r2SCAN gives Si at the Σ17 (530)[001] symmetric tilt grain boundary in bcc W (most stable site, one solute atom per 0.88 nm²) a nearest W neighbor distance of the Si solute of 2.32 angstrom, a net atomic charge of the Si solute (Bader) of -0.44 e and a site volume of the Si solute from Voronoi tessellation of 13.0 Å³.